The point defect Ni_{Cu} in CuAl (C2/m) (the 2a Cu site, cell with β = 125°) was studied in DFT (PBEsol) (remark: not checked against measurements), where its E_f − E_f,min for Ni sites, Cu-rich limit bounded by zero native defect formation energy equals 0.13 eV, its E_f − E_f,min for Ni sites, Al-rich limit bounded by zero native defect formation energy equals 0.13 eV and its ΔEf relative to the most stable Ni site (midpoint chemical potentials) equals 0.13 eV.